Calculations on a neutral Fe vacancy in FeIr<sub>2</sub> (space group Immm, No. 71) (Fe-rich growth conditions) with DFT (r2SCAN) yield an E<sub>form</sub> of 2.09 eV.
With DFT (r2SCAN), we obtain for a neutral N vacancy in ScTi<sub>9</sub>N<sub>9</sub> (space group P-1, No. 2) (N-rich growth conditions) an E<sub>form</sub> of 3.26 eV.
With DFT (r2SCAN), we obtain for a neutral O vacancy in ordered Hg<sub>0.25</sub>Zn<sub>0.75</sub>O (space group Pm, No. 6) (O-rich growth conditions) an E<sub>form</sub> of 0.95 eV.
Calculations on a neutral Se vacancy in Na<sub>2</sub>SnSe<sub>3</sub> (space group P2<sub>1</sub>/c, No. 14) (Se-rich growth conditions) with DFT (r2SCAN) yield an E<sub>form</sub> of 1.12 eV.
With r2SCAN+rVV10, we obtain for a neutral Te vacancy in BiSb3Te6 (space group R3m) (Te-rich) an E<sub>form</sub> of 1.60 eV.
Calculations on a neutral S vacancy in SrPb3S4 (space group R-3m) (S-rich) with r2SCAN+rVV10 yield an E<sub>form</sub> of 2.62 eV.
With DFT (r2SCAN), we obtain for a neutral Mg vacancy in MgIrSb (space group F-43m, No. 216) (Mg-rich growth conditions) an E<sub>form</sub> of 1.98 eV.
Calculations on a neutral Te vacancy in ordered Cd<sub>0.5</sub>Zn<sub>0.5</sub>Te (space group I-42d, No. 122) (Te-rich growth conditions) with r2SCAN+rVV10 yield an E<sub>form</sub> of 2.89 eV.
With DFT (r2SCAN), we obtain for a neutral O vacancy in Sr3LaMn2O8 (space group Amm2) (O-rich) an E<sub>form</sub> of 3.97 eV.
Calculations on a neutral Cu vacancy in Cu<sub>2</sub>BeGeS<sub>4</sub> (space group I-4, No. 82) (Cu-rich growth conditions) with DFT (r2SCAN) yield an E<sub>form</sub> of 0.66 eV.
With DFT (r2SCAN), we obtain for a neutral S vacancy in HgPt<sub>2</sub>S<sub>3</sub> (space group P-3m1, No. 164) (S-rich growth conditions) an E<sub>form</sub> of 2.33 eV.
With DFT (r2SCAN), we obtain for a neutral Zn vacancy in MgAuZn<sub>2</sub> (space group I4/mmm, No. 139) (Zn-rich growth conditions) an E<sub>form</sub> of -0.12 eV.
With r2SCAN+rVV10, we obtain for a neutral Se vacancy in Mg<sub>2</sub>HgSe<sub>3</sub> (space group Cmc2<sub>1</sub>, No. 36) (Se-rich growth conditions) an E<sub>form</sub> of 2.42 eV.
With r2SCAN+rVV10, we obtain for a neutral Mo vacancy in RuMo<sub>2</sub>Se<sub>4</sub> (space group P-1, No. 2) (Mo-rich growth conditions) an E<sub>form</sub> of 3.71 eV.
Calculations on a neutral Se vacancy in AgCd<sub>2</sub>AlSe<sub>4</sub> (space group I-42m, No. 121) (Se-rich growth conditions) with r2SCAN+rVV10 yield an E<sub>form</sub> of 2.85 eV.
With DFT (r2SCAN), we obtain for a neutral Cd vacancy in Ba<sub>3</sub>PdCd<sub>3</sub> (space group Imm2, No. 44) (Cd-rich growth conditions) an E<sub>form</sub> of 0.85 eV.
With DFT (r2SCAN), we obtain for a neutral Cd vacancy in chalcopyrite CdSnP<sub>2</sub> (space group I-42d, No. 122) (Cd-rich growth conditions) an E<sub>form</sub> of 3.00 eV.
Calculations on a neutral O vacancy in Na<sub>4</sub>BaTi<sub>2</sub>Si<sub>10</sub>B<sub>2</sub>O<sub>30</sub> (space group P-1, No. 2) (O-rich growth conditions) with DFT (r2SCAN) yield an E<sub>form</sub> of 5.28 eV.
Calculations on a neutral Sn vacancy in Rb<sub>2</sub>Sn<sub>2</sub>(NH<sub>3</sub>) (space group P2<sub>1</sub>/c, No. 14) (Sn-rich growth conditions) with r2SCAN+rVV10 yield an E<sub>form</sub> of 1.63 eV.
With r2SCAN+rVV10, we obtain for a neutral In vacancy in CaIn<sub>2</sub>P<sub>2</sub> (space group P6<sub>3</sub>/mmc, No. 194) (In-rich growth conditions) an E<sub>form</sub> of 2.85 eV.
Calculations on a neutral Ge vacancy in GeO (space group P212121) (Ge-rich) with DFT (r2SCAN) yield an E<sub>form</sub> of 1.88 eV.
With DFT (r2SCAN), we obtain for a neutral Ga vacancy in YRuGa<sub>3</sub> (space group Pm-3m, No. 221) (Ga-rich growth conditions) an E<sub>form</sub> of 1.35 eV.
With r2SCAN+rVV10, we obtain for a neutral Mg vacancy in Mg<sub>3</sub>In<sub>2</sub>Se<sub>6</sub> (space group R3, No. 146) (Mg-rich growth conditions) an E<sub>form</sub> of 4.21 eV.
With DFT (r2SCAN), we obtain for a neutral Ga vacancy in LuPtGa<sub>5</sub> (space group P4/mmm, No. 123) (Ga-rich growth conditions) an E<sub>form</sub> of 0.33 eV.